First-principles data

According to r2SCAN+rVV10//rev-vdW-DF2, the reaction Al(C2H5)2* + TiCpCl3* → Al(C2H5)2Cl* + TiCpCl2* on Al-terminated Al3Ti(110) (remark: this method puts whole depositions too far uphill; may include the slab's own magnetism) has a ΔE of reaction with adsorbates at infinite separation of -0.87 eV.
According to RPBE, the (20-23) twin boundary in WC-type TaN (remark: not checked against measurements; a lower structure may exist) has a grain-boundary energy, γ_GB of 2.000 J m⁻².
At the PBE0-D3(BJ) level, the gas-phase reaction Ru(tBu-amd)2(CO)2 → Ru(tBu-amd)2(CO) + CO (tBu-amd: N,N'-di-tert-butylacetamidinato) shows an interatomic distance from ruthenium to the carbon atom of the leaving ligand in the reactant of 1.852 Å, a total WMBO to the leaving ligand of 1.08, a relaxed stretching force constant of the bond being broken of 330 N/m, a sum of Bader atomic charges over the leaving ligand in the reactant of -0.18 e and an electronic dissociation energy with fragments kept at their geometries in the reactant of 243 kJ/mol.
At the DFT (PBEsol) level, the anatase polymorph of TiO₂ with 1 O-site vacancy and substitution of 2 Ti by In per 16 formula units (Pm-symmetry configuration, lowest in energy of those found, stress σ = 0) (remark: not checked against measurements) shows a lowest non-acoustic phonon frequency at the gamma point (47-atom cell, LO-TO splitting omitted) of 46 cm^-1 and a maximum optical phonon frequency at Γ (47-atom cell, LO–TO splitting neglected) of 880 cm^-1.
At the ωB97M-V//r2SCAN+rVV10 level, Hf(NMe2)4 adsorbed on aminated monoclinic HfO2(001), with 3.8 bridging NH2 and 3.8 bridging OH per nm² (coverage 0.95 per nm², reacted: HfC8H25N4 (with H from the surface, on N and O)) (remark: not checked against measurements; the surface is metastable, as it has a lower form; other products may be lower) shows an energy of reactive adsorption from the gas phase, negative for exothermic adsorption of -2.34 eV.
At the DFT (r2SCAN) level, Sc segregated at the Σ9 (221)[11̄0] symmetric tilt grain boundary in fcc Cu (0.77 nm² per solute atom) (remark: not checked against measurements) shows a free surface segregation energy E_seg (bulk Cu substitutional reference, most stable site on either fracture surface, exothermic negative) of -0.66 eV.
According to r2SCAN-D4//PBE0-D3(BJ), the gas-phase reaction Hf(iBu)4 → HfH(iBu)3 + Me2C=CH2 (remark: not checked against measurements) has a ΔH_rxn at 298 K of 115.8 kJ/mol.
At the transition-state theory on rev-vdW-DF2//r2SCAN+rVV10 level, the reaction MoCl5 → MoCl4* + Cl* at a full inhibitor layer of aniline (bound by aniline → C6H6N* + ½ H2; 2.0 per nm²), less one molecule per cell, on clean Co(0001) surface (1.47 nm² supercell, gas pressure 10 Pa) (remark: not checked against measurements; an unconfirmed saddle; its electronic state is in doubt; with estimated vibrations) shows a log10(k_−1/s⁻¹) for the reverse step at 400 °C of 10.7 and a base-10 logarithm of the per-site forward rate in s⁻¹ at 400 °C, assuming no reverse reaction of 4.1.
At the rev-vdW-DF2 level, the reaction cyclo[CH2CHCHCHCHCH]* → C6H6* + H* on Ru(10-11) (remark: the saddle is mainly another motion than the bond's breaking) shows a d(C–H) at the transition state for the bond being cleaved of 1.16 Å, an imaginary frequency of the transition state (magnitude, rigid slab) of 205 cm^-1, a net charge on the adsorbate at the saddle point (Bader partitioning) of -0.54 e and a ZPE(TS) − ZPE(reactant state) of -0.07 eV.
According to scalar-relativistic PBE0, the Kr + Hf system (two neutral atoms in free space) (lowest potential curve found, separated-atom asymptote set to zero) (remark: not checked against measurements) has an E_int at R = 0.35 Å of 8848.5 eV, an E_int at R = 0.4 Å of 6034.6 eV, an E_int at R = 0.45 Å of 4254.4 eV, an E_int at R = 0.5 Å of 3059.4 eV, an E_int at R = 0.6 Å of 1604.3 eV and an E_int at R = 0.7 Å of 897.1 eV.
At the HSE06 + one-dimensional multiphonon theory level, W at an interstitial site in GaN (total magnetic moment 2 μB for q = +2 and 1 μB for q = +1, metastable configuration at q = +1) (remark: near or past the s-wave limit, so it only shows fast capture; such values missed their lab check badly, and real capture can be far faster) shows an electron capture cross section by direct multiphonon emission at 300 K for the defect in charge state +2 of 7.2e-13 cm², an electron capture cross section by direct multiphonon emission at 150 K for the defect in charge state +2 of 1.6e-12 cm², an electron capture cross section by direct multiphonon emission at 450 K for the defect in charge state +2 of 4.3e-13 cm², an electron capture coefficient C_n at 300 K by direct multiphonon capture, initial charge state +2 of 1.9e-05 cm³/s and a local Arrhenius activation energy of the electron-capture cross-section σ_n at about 300 K, trap charge +2 before capture of -0.03 eV.
At the transition-state theory on optB88-vdW//r2SCAN+rVV10 level, the reaction [C2H3N3]* + Mo(CO)6 → [C2H3N3]Mo(CO)5* + CO at a full inhibitor layer of 1,2,4-triazole (bound by triazole → C2H3N3*; 2.7 per nm²) on clean W(110) surface (1.48 nm² supercell, gas pressure 10 Pa) (remark: not checked against measurements; with estimated vibrations) shows a log10 of the net turnover frequency in s⁻¹ at 150 °C, neglecting competing reactions of 4.2, a log10 of the net turnover frequency in s⁻¹ at 250 °C, neglecting competing reactions of 3.9 and a log10 of the net turnover frequency in s⁻¹ at 350 °C, neglecting competing reactions of 3.7.
According to rev-vdW-DF2, the elementary step *ZnCl → *Zn + *Cl on Rh(111) has a d(Zn–Cl) at the transition state for the bond being cleaved of 2.54 Å, an imaginary frequency of the transition state (magnitude, rigid slab) of 36 cm^-1, a net charge on the adsorbate at the saddle point (Bader partitioning) of 0.00 e and a ZPE(TS) − ZPE(reactant state) of -0.01 eV.
According to B2GP-PLYP-D3(BJ)//ωB97X-D3(BJ), the gas-phase dissociation C2F5 → C2F4 + F (parent molecule: pentafluoroethyl radical) (remark: not checked against measurements) has a bond dissociation energy at 0 K of 3.11 eV.
According to HSE06 on r2SCAN+rVV10 geometries, 1L-HfSe₂ on polar 1L-CuInP₂Se₆ (√3×√3 supercell stacked on 1×1 with a 30° rotation, lattice mismatch taken up by the polar layer, whose dipole points towards the HfSe₂ on its side with Cu) (remark: not checked against measurements) has a theoretical E_g of 1.28 eV.
At the r2SCAN+rVV10//rev-vdW-DF2 level, the reaction NH* + O* → OH* + N* on Ni-terminated δ-Ni2Si(100) (axes b < a < c) (remark: the same calculation in rev-vdW-DF2 missed its lab check) shows an activation energy relative to the separately adsorbed reactants of 0.74 eV.